Computed values

ordered Ge0.5Si0.5O2 [Imm2] (under 5 GPa pressure) was studied in GGA-PBE, where its mean electron mass equals 0.62 electron masses.
HfMoN2 [Pnnm] (uniaxially strained by +1% along [010]) was studied in GGA-PBEsol, where its lattice constant a equals 5.018 Å, its lattice constant b equals 5.793 Å, its lattice constant c equals 2.958 Å, its density equals 11.68 g/cm³, its mean distance to the nearest neighbour equals 2.222 Å and its shortest distance from N to its first shell of neighbours equals 2.220 Å.